Simulation summary

* MoOCl* → MoCl* + O* on the Si-terminated Mo3Si(110) surface: r2SCAN+rVV10//rev-vdW-DF2 (remark: this method puts whole depositions too far uphill) energy of reaction with all species adsorbed separately 0.41 eV
* reaction Rh(CH3C(O)CHC(CH2)O)(CO)2* → Rh(CO)2* + CH3C(O)CHC(CH2)O* on Si-terminated MnP-type RhSi(011) (axes b < a < c): r2SCAN+rVV10//rev-vdW-DF2 (remark: this method puts whole depositions too far uphill) energy of reaction with all species adsorbed separately -1.01 eV
* glassy Si4O5N2, reaction Si-O + NH3 → Si-NH2 + H-O of one molecule with one Si-O bond, at one 1.62 Å bond picked as typical, with the attacked Si bonded to 3 O and 1 N, and the leaving O to 2 Si at an angle of 124° to the bond: r2SCAN on r2SCAN+rVV10 geometries (remark: the same calculation in r2SCAN+rVV10 missed its lab check on reaction energies; a learned potential made the glass; other bonds change too; the attacked bond doesn't fully break) reaction energy relative to the gas-phase molecule and the pristine glass (negative = exothermic) 1.67 eV
* amorphous SiBCN with 8% H (modelled as Si28B24N54C8H10), reaction Si-N + H2O → Si-OH + H-N of one molecule with one Si-N bond, at one 1.84 Å bond picked for a low transition state, with the attacked Si bonded to 4 N, and the leaving N to 3 Si at angles of 108° and 129° to the bond: r2SCAN+rVV10 (remark: this method missed its lab check on reaction energies; the glass is a bond-switching model; this glass's gap and easiest reactions may be those of defects) reaction energy relative to the gas-phase molecule and the pristine glass (negative = exothermic) -2.16 eV
* reaction Al(C2H5)* → Al* + C2H5* on Al-terminated RuAl(100): rev-vdW-DF2 (remark: this method puts whole depositions too far uphill) energy of reaction with all species adsorbed separately -0.23 eV
* CHNH* dissociation to CNH* + H* over the Ru/Si-terminated CsCl-type RuSi(110) slab: r2SCAN+rVV10//rev-vdW-DF2 (remark: not checked against measurements) energy of reaction with all species adsorbed separately 0.11 eV
* the reaction CH3C* → CH3* + C* on N/Ti-terminated TiN(100): r2SCAN+rVV10//rev-vdW-DF2 (remark: not checked against measurements) energy of reaction with all species adsorbed separately 0.70 eV
* H-passivated Si(100)-2×1 with each dimer atom bonded to one H, reaction Hf(MeCp)2Me2 → Hf(MeCp)2Me* + Me* (opening one of the surface's Si-Si bonds; Hf(MeCp)2Me2 = dimethylbis(methylcyclopentadienyl)hafnium), 1.18 nm² cell: rev-vdW-DF2//r2SCAN+rVV10 (remark: not checked against measurements; a structure isn't fully relaxed) ΔE_r for forming the adsorbed products from the non-interacting reactants -0.35 eV
* clean molybdenum (110) surface, reaction Hf(NMe2)4 → C8H23HfN4* + H* (by C-H scission; Hf(NMe2)4 = tetrakis(dimethylamido)hafnium) at a full inhibitor layer of bis(dimethylamino)dimethylsilane (bound by SiMe2(NMe2)2 → SiC6H17N2* + ½ H2; 2.0 per nm²), less one molecule per cell,, 1.54 nm² cell: r2SCAN+rVV10 (remark: not checked against measurements; the inhibitors move aside, over an unknown barrier) ΔE_r for forming the adsorbed products from the non-interacting reactants -2.08 eV
* hydroxylated bixbyite In2O3(111), with 3.4 bridging OH per nm², etch step HCl(g) → Cl (on 1 In) + H (on 1 O) (HCl splitting its H-Cl bond, starting over In and O), 1.78 nm² cell: RPBE//r2SCAN+rVV10 (remark: not checked against measurements) reaction energy from separated reactants to product -1.14 eV
* reaction CH2C(CH2)NC(CH3)NC(CH2)CH2(a) → CH2C(CH)NC(CH3)NC(CH2)CH2(a) + H(a) on δ-Ni2Si(100), Ni termination, b < a < c axis convention: rev-vdW-DF2 (remark: not checked against measurements) energy of reaction with all species adsorbed separately 0.58 eV
* OH-covered amorphous InGaZnO4 (6.9 nm⁻²), etch step *Ga + *OH + HF(g) + NH3(g) → *Ga-F + H2O(g) + NH3(g) (HF turning OH into H2O, with NH3 as the proton's relay, with its F going to Ga), 1.16 nm² cell: rev-vdW-DF2//r2SCAN+rVV10 (remark: not checked against measurements; one patch of a glass that a learned potential made; the product is barely a minimum; the surface is metastable, as it has a lower form) reaction energy from the separated reactants to the adsorbed products, before desorption -1.56 eV, desorption energy of the two gaseous products together 1.20 eV
* reaction Al(hfac)Cl2* → AlCl2* + hfac* on Al-terminated θ-CuAl2(001), hfac: hexafluoroacetylacetonate: RPBE//rev-vdW-DF2 (remark: this method puts whole depositions too far uphill; the surface itself rearranges) energy of reaction with all species adsorbed separately -0.18 eV
* the reaction Al(CH3)Br* → Al(CH3)* + Br* on Al-terminated Al3Ti(110): optB88-vdW//rev-vdW-DF2 (remark: this method puts whole depositions too far uphill) energy of reaction with all species adsorbed separately 0.20 eV
* otherwise uncovered germanium (001) surface with 2×1 periodicity, reaction BH2* → BH* + H* (decomposition of an adsorbed fragment; the group's H moves to a surface Ge atom that is three or more bonds from its site, and its B atom bonds to a surface Ge atom that is two bonds from its site) at the two atoms of one dimer (Ge-BH2 and Ge-H), 2.56 nm² cell: RPBE//r2SCAN+rVV10 (remark: not checked against measurements; the surface rearranged as it relaxed) ΔE_r (product at best site found) 0.21 eV
* dissociation of adsorbed SiCl2CH3 into adsorbed SiClCH3 and Cl on Ru(0001): r2SCAN+rVV10//rev-vdW-DF2 (remark: not checked against measurements) energy of reaction with all species adsorbed separately -0.87 eV
* non-crystalline SiCN hydrogenated to 39 at.% H (cell formula Si36N22C28H54), reaction Si-CH3 + HBr → Si-Br + CH4 of one molecule with one Si-CH3 bond, mean over 3 typical bonds: PBE0-D3(BJ) on r2SCAN+rVV10 geometries (remark: the same calculation in r2SCAN+rVV10 missed its lab check on reaction energies; the glass is a bond-switching model) energy of reaction (referenced to the free gas and pristine glass, with the byproduct desorbed to the gas phase, negative when favorable) -1.24 eV
* the reaction CH2OH* → CH2* + OH* on Rh(211): rev-vdW-DF2 (remark: not checked against measurements) energy of reaction with all species adsorbed separately -0.62 eV
* AlClF2* ⟶ AlClF* + F* at the Al-terminated (110) facet of γ-phase TiAl: r2SCAN+rVV10//rev-vdW-DF2 (remark: this method puts whole depositions too far uphill; the slab's lower magnetic state isn't used) energy of reaction with all species adsorbed separately 0.55 eV
* reaction Co(Me-amd)2* → Co(CH3NC(CH3)NCH2)(Me-amd)* + H* on Co/Si-terminated CoSi(100), Me-amd: N,N'-dimethylacetamidinate: rev-vdW-DF2 (remark: this method puts whole depositions too far uphill) energy of reaction with all species adsorbed separately 0.17 eV
* the reaction COOH* → CO* + OH* on Ir(111): r2SCAN+rVV10//rev-vdW-DF2 (remark: not checked against measurements) energy of reaction with all species adsorbed separately -0.30 eV
* the reaction Al(C2H5)2F* → Al(C2H5)F* + C2H5* on Al/Co-terminated CoAl(110): r2SCAN+rVV10//rev-vdW-DF2 (remark: this method puts whole depositions too far uphill; the slab's lower magnetic state isn't used) energy of reaction with all species adsorbed separately -0.42 eV
* SiF4* → SiF3* + F* on the Si-terminated CoSi2(111) surface: RPBE//rev-vdW-DF2 (remark: not checked against measurements) energy of reaction with all species adsorbed separately -0.15 eV
* amorphous HfO2 with 6.7 OH per nm², reaction OH* + ethanedithiol → C2H5S2* + H2O (ethanedithiol = 1,2-ethanedithiol), 1.19 nm² cell: rev-vdW-DF2//r2SCAN+rVV10 (remark: not checked against measurements; one patch of a glass that a learned potential made; the product isn't quite the equation's) ΔE_r for forming the adsorbed products from the non-interacting reactants -0.57 eV, reaction energy from the separated reactants to the separated products -0.18 eV